First-principles data

r2SCAN+rVV10 gives cubic Ru₇Th₄Sb₆ (Im3̄m) a net spin moment of 0.0 μB/atom.
r2SCAN+rVV10 predicts that orthorhombic Y₃GeSe₂ (Immm) has a net spin moment of 0.0 μB/atom.
r2SCAN predicts that cubic Zr₂Ce₂O₇ (Fd3̄m) (remark: the magnetic order is undecided) has a net spin moment of 0.2 μB/atom.
r2SCAN gives tetragonal Al₂Pt₂Y (P4/nmm) a net spin moment of 0.0 μB/atom.
r2SCANh gives monoclinic Rh₇Ag₈AsS₁₆ (Cm) a net spin moment of 0.0 μB/atom.
r2SCANh predicts that monoclinic Ta₂₄ScY₇N₄₈ (Cm) has a net spin moment of 0.0 μB/atom.
r2SCAN gives ScNi3Si2 (C2/m) (remark: the magnetic order is undecided) a net spin moment of 0.0 μB/atom.
r2SCANh predicts that monoclinic Zn₃₁GeO₁₆S₁₆ (C2) has a net spin moment of 0.0 μB/atom.
r2SCAN+rVV10 gives orthorhombic BaSbO₂Cl (Cmcm) a net spin moment of 0.0 μB/atom.
PBE0 predicts that triclinic AgLa₈Ba₃F₃₂ (P1) (remark: the magnetic order is undecided) has a net spin moment of 0.0 μB/atom.
r2SCAN predicts that rhombohedral Zr₁₆Pb₁₅AgO₄₈ (R3) has a net spin moment of 0.0 μB/atom.
r2SCAN predicts that orthorhombic V₂TiSi₆ (C222) has a net spin moment of 0.0 μB/atom.
r2SCAN gives Co2SiO4 (Imma) a net spin moment of 0.0 μB/atom.
r2SCAN+rVV10 gives monoclinic Pt₄SrAs₆ (C2/c) a net spin moment of 0.0 μB/atom.
r2SCAN+rVV10 predicts that monoclinic LiH₅C₃O₄ (P2₁/c) has a net spin moment of 0.0 μB/atom.
PBEsol predicts that orthorhombic Zn₃Ca₄Si (Pmm2) has a net spin moment of 0.0 μB/atom.